Computed values

Crystal & Space group & System & Functional & Remark & Result \\
\hline
Mg4RhNi & P4/mmm & neutral Mg antisite on the Rh site (MgRh), supercell of 24 atoms & r2SCAN & - & electronic DOS in a window of about ±0.4 eV centered on the Fermi energy 0.411 states/eV per atom \\
NbAuAl2 & P4/mmm & neutral Al-on-Nb antisite, 32-atom cell & HSE03 & - & electronic DOS in a window of about ±0.4 eV centered on the Fermi energy 0.341 states/eV per atom \\
Cr4NiGaS8 & I-4m2 & neutral Ga antisite on the Cr site (GaCr), supercell of 28 atoms & PBEsol & - & electronic DOS in a window of about ±0.4 eV centered on the Fermi energy 0.410 states/eV per atom; spin polarisation near the Fermi level 35.66 %; cell spin magnetic moment 18 μB; largest local spin magnetic moment μ_spin 2.617 μB \\
Mg5In & Amm2 & - & revTPSS & - & electronic DOS in a window of about ±0.4 eV centered on the Fermi energy 0.400 states/eV per atom \\
Pd2Bi & Cmc21 & - & SCAN+rVV10 & - & electronic DOS in a window of about ±0.4 eV centered on the Fermi energy 0.363 states/eV per atom \\
La3Pt4Ga4 & C2/m & Pd-on-Pt substitution (PdPt) (6-fold site), 1 out of 12 & HSE06 & - & electronic DOS in a window of about ±0.4 eV centered on the Fermi energy 0.397 states/eV per atom \\
Cd4SnSe5 & C2/m & Al-on-Cd substitution (AlCd) (site 1 of 2), 1 out of 12 & PBEsol & - & electronic DOS in a window of about ±0.4 eV centered on the Fermi energy 0.096 states/eV per atom \\
Sc2PBi & R3m & neutral P antisite on the Bi site (PBi), supercell of 28 atoms & r2SCAN & - & electronic DOS in a window of about ±0.4 eV centered on the Fermi energy 0.596 states/eV per atom \\
PVS4 & C2/m & - & r²SCAN+D3(BJ) & - & electronic DOS in a window of about ±0.4 eV centered on the Fermi energy 0.330 states/eV per atom; spin polarisation near the Fermi level 85.95 %; largest local spin magnetic moment μ_spin 1.798 μB \\
Ta8PdIr23 & P4/mmm & - & PBEsol & - & electronic DOS in a window of about ±0.4 eV centered on the Fermi energy 0.392 states/eV per atom \\
WPt4 & C2/m & Zn-on-Pt substitution (ZnPt), 1 out of 24 & r2SCAN & - & electronic DOS in a window of about ±0.4 eV centered on the Fermi energy 0.665 states/eV per atom \\
HfNiAl & P-62m & Ag-on-Ni substitution (AgNi) (6-fold site), 1 out of 9 & r2SCAN & - & electronic DOS in a window of about ±0.4 eV centered on the Fermi energy 0.416 states/eV per atom \\
PtNi2Si3 & R3m & neutral Si antisite on the Pt site (SiPt), supercell of 24 atoms & LAK & - & electronic DOS in a window of about ±0.4 eV centered on the Fermi energy 0.345 states/eV per atom \\
Y6Si2PTe3 & C2/m & neutral Si-site vacancy (VSi), supercell of 36 atoms & HSE06 & - & electronic DOS in a window of about ±0.4 eV centered on the Fermi energy 0.274 states/eV per atom \\
ZrSi2 & C2/c & Bi-on-Si substitution (BiSi) (next to 4 Si and 4 Zr), 1 out of 20 & r²SCAN+rVV10+SOC & - & electronic DOS in a window of about ±0.4 eV centered on the Fermi energy 0.309 states/eV per atom \\
Fe2NiP & P1 & Mo substituting for Fe (next to 7 Fe, 3 Ni and 4 P), 1 in 16 & r2SCAN & - & electronic DOS in a window of about ±0.4 eV centered on the Fermi energy 0.609 states/eV per atom; spin polarisation near the Fermi level -43.99 %; cell spin magnetic moment 36.88 μB; largest local spin magnetic moment μ_spin 2.794 μB \\
W2Ir5Pt & Amm2 & neutral W-site vacancy (VW) (site 1 of 2), supercell of 32 atoms & HSE06 & - & electronic DOS in a window of about ±0.4 eV centered on the Fermi energy 0.426 states/eV per atom \\
Pt4Ag5 & I4/mmm & neutral Pt-site vacancy (VPt), supercell of 27 atoms & HSE06 & - & electronic DOS in a window of about ±0.4 eV centered on the Fermi energy 0.378 states/eV per atom \\
Sc2Ti2BiSb & I4mm & neutral Sc antisite on the Bi site (ScBi), supercell of 30 atoms & AM05 & - & electronic DOS in a window of about ±0.4 eV centered on the Fermi energy 1.172 states/eV per atom \\
γ-MoC & P-6m2 & P substituting for C, 1 in 18 & LDA & - & electronic DOS in a window of about ±0.4 eV centered on the Fermi energy 0.230 states/eV per atom \\
Au & Fm-3m & Rh at a substitutional site (RhAu), 1 out of 27 & PBEsol & doubtful & electronic DOS in a window of about ±0.4 eV centered on the Fermi energy 0.304 states/eV per atom \\
Ca5PdGa2 & Fmmm & Cd-on-Ga substitution (CdGa), 1 out of 8 & OFR2 & - & electronic DOS in a window of about ±0.4 eV centered on the Fermi energy 0.743 states/eV per atom \\
Heusler ScAg2In & - & Zn-on-Ag substitution (ZnAg), 1 out of 16 & PBEsol & - & electronic DOS in a window of about ±0.4 eV centered on the Fermi energy 0.367 states/eV per atom \\
Sc3AsSeS & Imm2 & - & r²SCAN+rVV10 & - & electronic DOS in a window of about ±0.4 eV centered on the Fermi energy 0.453 states/eV per atom \\